First-principles data

| crystal | symmetry | case | method | remark | effective mass of electrons [mₑ] | expt. |
|---|---|---|---|---|---|---|
| Na3AsSe3 | P213 | - | mBJ | - | 2.25 | - |
| monoclinic SnGeSiS6 | Cc, monoclinic | -3% biaxial strain in the (001) plane, other dimensions held | LAK | - | 0.63 | - |
| monoclinic ordered LiCl0.75Br0.25 | C2/m, monoclinic | +1.2% biaxial strain in the (010) plane | PBEsol | - | 0.44 | - |
| SnPt2S6 | P-31m | -1% biaxial strain in the (0001) plane | rev-vdW-DF2 | doubtful | 0.85 | - |
| trigonal ordered WS0.5Se1.5 | P3m1, trigonal | -1.5% uniaxial strain along [1-100], other dimensions held | PBE+D3(BJ) | doubtful | 0.44 | - |
| tetragonal TaInSn2O6 | P4/mmm, tetragonal | - | PBE | - | 0.26 | - |
| trigonal ordered WS1.5Se0.5 | P3m1, trigonal | +1% uniaxial strain along [11-20] | GFN1-xTB (tight binding) | - | 0.59 | - |
| rhombohedral Be2KBO3Cl2 | R32, rhombohedral | - | PBEsol+D3(BJ) | - | 0.49 | - |
| rhombohedral lanthanum iron oxide | - | at 6 GPa | PBE | doubtful | 1.64 | - |
| rhombohedral CdCs2SeSO6 | R3m, rhombohedral | - | PBEsol | - | 0.63 | - |
| monoclinic ordered Sc0.75Al0.25N | C2/m, monoclinic | - | PBEsol | doubtful: the gap is so narrow that the bands may be inverted | 0.26 | - |
| CuI (copper monoiodide) | - | two-dimensional structure | rSCAN | - | 0.35 | - |
| rhombohedral ordered CaMg0.5Zn1.5O3 | R3, rhombohedral | -3% biaxial strain in the (0001) plane, other dimensions held | PBE+D3(BJ) | - | 0.27 | - |
| 4H-SiC | P63mc | - | GFN1-xTB (tight binding) | - | 0.54 | electron mass = 0.36 m_e (4H, conductivity) |
| α-beryllium dichloride | Ibam, orthorhombic | +4.5% uniaxial strain along [001] | r²SCAN+D3(BJ) | - | 0.65 | - |
| TiO2 | P3121 | - | r2SCAN | - | 1.21 | TiO2 (anatase, I41/amd): electron mass = 1 m_e (single crystal) |
| Sb2Ge3O9 | - | two-dimensional structure, +0.5% uniaxial strain in its plane, at right angles to a shortest lattice vector | PBEsol | - | 5.43 | - |
| tetragonal SnZrBa2O6 | P4/mmm, tetragonal | - | rSCAN | - | 0.32 | - |
| monoclinic ordered PbS0.25Se0.5Te0.25 | Pm, monoclinic | - | r²SCAN+rVV10 | - | 0.15 | - |
| orthorhombic HfCe2O6 | Immm, orthorhombic | +1% uniaxial strain along [100] | PBEsol | doubtful | 4.87 | - |
| GeSb2SeTe3 | - | two-dimensional structure, -2.4% biaxial strain in its plane | PW91 | - | 0.24 | - |
| trigonal ordered Ga0.5Al0.5As | P3m1, trigonal | on the lattice of GaAlP2 | LDA | - | 0.29 | - |
| Mo4Se7Te | Cm | +2% uniaxial strain along [001], other dimensions held | r²SCAN+D3(BJ) | - | 0.70 | - |
| monoclinic ordered AlP0.5As0.5 | Cc, monoclinic | - | PBEsol | doubtful | 0.31 | - |